DFT results

Calculations on YCu₅(101̄0) grown on TiN(100) with r2SCAN+rVV10 yield a work per unit area to separate the interface into two free surfaces of 1.61 J/m2, a smallest cross-interface atomic separation of 2.20 Å and a Φ(YCu₅) − Φ(TiN) of 0.561 eV.
Calculations on HfN(100) grown on NdMg₂(100) with r2SCAN+rVV10 yield a work per unit area to separate the interface into two free surfaces of 1.96 J/m2, a smallest cross-interface atomic separation of 2.32 Å and a Φ(HfN) − Φ(NdMg₂) of -1.09 eV.
Calculations on Im-3m Nb(110) on Pnma SrRuO3(100) with r2SCAN+rVV10 yield a work per unit area to separate the interface into two free surfaces of 4.10 J/m2, a smallest cross-interface atomic separation of 2.02 Å and a Φ(Nb) − Φ(SrRuO₃) of -0.210 eV.
With r2SCAN+rVV10, we obtain for NbSe₂(0001) grown on NbB₂(101̄1) a work per unit area to separate the interface into two free surfaces of 1.04 J/m2, a smallest cross-interface atomic separation of 2.24 Å and a Φ(NbSe₂) − Φ(NbB₂) of 1.38 eV.
With r2SCAN+rVV10, we obtain for hexagonal C(0001) grown on Ca₃SnO(110) (remark: this method failed a lab check: work of separation) a work per unit area to separate the interface into two free surfaces of 0.517 J/m2.
With r2SCAN+rVV10, we obtain for NaYS₂(0001) grown on K₂PtS₂(011), fit 2 a work per unit area to separate the interface into two free surfaces of 0.705 J/m2, a smallest cross-interface atomic separation of 2.67 Å and an interfacial dipole of -0.812 eV.
Calculations on HfRu(100) grown on Ba₂Nb₅O₉(001), fit 2 with r2SCAN+rVV10 yield a work per unit area to separate the interface into two free surfaces of 2.55 J/m2, a smallest cross-interface atomic separation of 2.20 Å and a Φ(HfRu) − Φ(Ba₂Nb₅O₉) of 1.10 eV.
Calculations on RbBr(110) grown on rhombohedral Al₂O₃(011̄2) with r2SCAN+rVV10 yield a work per unit area to separate the interface into two free surfaces of 0.467 J/m2, a smallest cross-interface atomic separation of 2.61 Å and an interfacial dipole of -1.16 eV.
Calculations on Mg(0001) grown on Co₂FeAl(111) with r2SCAN+rVV10 yield a work per unit area to separate the interface into two free surfaces of 2.79 J/m2, a smallest cross-interface atomic separation of 2.53 Å and a Φ(Mg) − Φ(Co₂FeAl) of -0.204 eV.
Calculations on rutile-type SiO₂(100) covered by Ni(111) with r2SCAN+rVV10 (remark: this method failed a lab check: a work of adhesion's change between two substrates) yield a reversible work per unit area to separate the interface into two free surfaces of 0.650 J/m2, a work of adhesion (limited to the metal's work of cohesion) of 0.648 J/m2 and an equilibrium contact angle of 138 deg. When Ni on SiO2 is measured, the work of adhesion is 1.02 J/m² (liquid metal, sessile drop).
Calculations on TiN(100) grown on TiPtSn(100), fit 2 with r2SCAN+rVV10 (remark: this method failed a lab check: work of separation) yield a work per unit area to separate the interface into two free surfaces of 1.69 J/m2.
With r2SCAN+rVV10, we obtain for CaSO₄(001) grown on hexagonal MoTe₂(0001), fit 2 a work per unit area to separate the interface into two free surfaces of 0.260 J/m2, a smallest cross-interface atomic separation of 3.20 Å and an interfacial dipole of 0.0289 eV.
Calculations on YB₆(110) grown on La₂O₂S(011̄1) with r2SCAN+rVV10 (remark: this method failed a lab check: work of separation) yield a work per unit area to separate the interface into two free surfaces of 1.46 J/m2.
Calculations on PdS₂(001) grown on BaZnF₄(010) with r2SCAN+rVV10 yield a work per unit area to separate the interface into two free surfaces of 0.312 J/m2, a smallest cross-interface atomic separation of 2.80 Å and an interfacial dipole of 0.130 eV.
Calculations on SrHCl(001) grown on LaOS(111), fit 2 with r2SCAN+rVV10 yield a work per unit area to separate the interface into two free surfaces of 0.348 J/m2, a smallest cross-interface atomic separation of 3.04 Å and an interfacial dipole of 0.0498 eV.
With r2SCAN+rVV10, we obtain for hexagonal CdSe(101̄0) grown on SrS(100) a work per unit area to separate the interface into two free surfaces of 0.454 J/m2, a smallest cross-interface atomic separation of 2.63 Å and an interfacial dipole of 1.73 eV.
With r2SCAN+rVV10, we obtain for CoAl₂O₄(100) grown on MgGeAs₂(001) a work per unit area to separate the interface into two free surfaces of 2.34 J/m2, a smallest cross-interface atomic separation of 1.85 Å and an interfacial dipole of -0.171 eV.
Calculations on ThOTe(001) grown on NaBr(100) with r2SCAN+rVV10 yield a work per unit area to separate the interface into two free surfaces of 0.331 J/m2, a smallest cross-interface atomic separation of 3.15 Å and an interfacial dipole of 0.277 eV.
Calculations on Pnma ZrPtGe(001) on R-3m NaYS2(0001) with r2SCAN+rVV10 (remark: this method failed a lab check: work of separation) yield a work per unit area to separate the interface into two free surfaces of 0.979 J/m2.
With r2SCAN+rVV10, we obtain for Cmcm ZrSi2(001) on Pnnm InS(010), fit 3 (remark: this method failed a lab check: work of separation) a work per unit area to separate the interface into two free surfaces of 1.29 J/m2.
With r2SCAN+rVV10, we obtain for MgO₂H₂(0001) grown on MoO₃(100) a work per unit area to separate the interface into two free surfaces of 0.250 J/m2, a smallest cross-interface atomic separation of 2.25 Å and an interfacial dipole of -2.04 eV.
Calculations on LuTaO₄(111̄) grown on Rb₂PtS₂(011) with r2SCAN+rVV10 yield a work per unit area to separate the interface into two free surfaces of 0.590 J/m2, a smallest cross-interface atomic separation of 2.81 Å and an interfacial dipole of 1.59 eV.
With r2SCAN+rVV10, we obtain for CaCN₂(011̄2) grown on NaO(101̄0) a work per unit area to separate the interface into two free surfaces of 0.753 J/m2, a smallest cross-interface atomic separation of 2.32 Å and an interfacial dipole of 0.771 eV.
Calculations on ScPt(111) grown on Ti₂AlC(0001) with r2SCAN+rVV10 yield a work per unit area to separate the interface into two free surfaces of 3.65 J/m2, a smallest cross-interface atomic separation of 2.52 Å and a Φ(ScPt) − Φ(Ti₂AlC) of -0.471 eV.
Calculations on AlGaN₂(100) [wurtzite (11-20)] grown on WO₃(001) with r2SCAN+rVV10 yield a work per unit area to separate the interface into two free surfaces of 0.905 J/m2, a smallest cross-interface atomic separation of 1.84 Å and an interfacial dipole of -0.272 eV.
Calculations on F-43m TiPtGe(110) on Fm-3m Ba2MgWO6(110) with r2SCAN+rVV10 yield a work per unit area to separate the interface into two free surfaces of 1.46 J/m2, a smallest cross-interface atomic separation of 1.89 Å and an interfacial dipole of 1.59 eV.
With r2SCAN+rVV10, we obtain for SrO(100) grown on GaSb(110) a work per unit area to separate the interface into two free surfaces of 0.468 J/m2, a smallest cross-interface atomic separation of 1.88 Å and an interfacial dipole of -1.98 eV.
Calculations on Pm-3m HoMg(110) on Pm-3m MgAu(110) with r2SCAN+rVV10 yield a work per unit area to separate the interface into two free surfaces of 2.25 J/m2, a smallest cross-interface atomic separation of 2.80 Å and a Φ(HoMg) − Φ(MgAu) of -0.404 eV.
Calculations on Ag₂O(110) grown on PtAs₂(110) with r2SCAN+rVV10 yield a work per unit area to separate the interface into two free surfaces of 1.42 J/m2, a smallest cross-interface atomic separation of 1.75 Å and an interfacial dipole of -0.219 eV.
Calculations on Pm-3m RbCaF3(110) on I-42d CuInSe2(101) with r2SCAN+rVV10 yield a work per unit area to separate the interface into two free surfaces of 0.730 J/m2, a smallest cross-interface atomic separation of 2.14 Å and an interfacial dipole of -1.32 eV.
Calculations on PbS(100) grown on BaZnOS(010) with r2SCAN+rVV10 yield a work per unit area to separate the interface into two free surfaces of 0.386 J/m2, a smallest cross-interface atomic separation of 2.91 Å and an interfacial dipole of -0.506 eV.
With r2SCAN+rVV10, we obtain for ZrTe₃(001) grown on AlB₂(0001) a work per unit area to separate the interface into two free surfaces of 0.425 J/m2, a smallest cross-interface atomic separation of 3.37 Å and a Φ(ZrTe₃) − Φ(AlB₂) of -1.26 eV.